Calculated properties

| Formula | Case | Theory | Remark | Reaction threshold energy from thermochemistry at 0 K [eV] |
|---|---|---|---|---|
| gas-phase dissociative electron attachment e⁻ + tBuCOOH → (CH3)3CCO2 + H⁻ | parent molecule: pivalic acid | PBE0-D3(BJ)//ωB97X-D3(BJ) | not checked against measurements | 3.81 |